a-InGaZnO4 model prepared by cooling at 3 K/ps, O atom (bonded to 1 In and 2 Ga; 3.63 Å from the defect) at interstitial H (charge -1; as H on metal; nearest metals Zn at 1.6 Å, Zn at 1.8 Å, Ga at 2.8 Å, Ga at 3.0 Å and In at 3.1 Å) / LAK on r2SCAN geometries (remark: such values missed their lab check; a learned potential made the glass; usually not the lowest form at this charge) / C_Q(¹⁷O): 5.15 MHz